Calculated properties

| formula | case | method | nearest-neighbour distance d_NN of Ag (neighbour: Ga), charge +1 [Å] |
|---|---|---|---|
| ZB GaAs | interstitial silver | HSE06 | 2.61 |